Computed values

[rev-vdW-DF2] the reaction CHCHCHCCHO* + O* → CCHCHCCHO* + OH* on Ir(111) (remark: not checked against measurements): reaction energy relative to isolated adsorbed species, without coadsorbate interactions = 0.25 eV
[r²SCAN+rVV10//rev-vdW-DF2] the reaction Ru(dmbd)* + O* → Ru* + CH3C(CH2)C(CH2)(CH3)O* on Ru(0001), dmbd: 2,3-dimethylbutadiene (remark: this method puts whole depositions too far uphill): reaction energy relative to isolated adsorbed species, without coadsorbate interactions = 1.22 eV
[rev-vdW-DF2] the reaction CH2N(CH2)NH2* → CH2NCH2* + NH2* on Cu(111) (remark: not checked against measurements): reaction energy relative to isolated adsorbed species, without coadsorbate interactions = -0.77 eV
[r²SCAN+rVV10] 2×1-reconstructed Si(001) with rebonded SB steps and no spectator adsorbates, reaction SiH2Cl* → SiH2* + Cl* (decomposition of an adsorbed fragment; the group's Cl moves to a surface Si atom that is three or more bonds from its site, and its Si atom bonds to a surface Si atom that is bonded to its site) at two neighbouring rebonded atoms at a step's foot (Si-SiH2Cl and Si-Cl), 4.73 nm² surface cell (remark: not checked against measurements; a bare dimer is flat rather than buckled in some state; its electronic state is in doubt; the steps were kept buckled, though a level form with spins is lower in some methods): ΔE_rxn, product at the best site found = -0.95 eV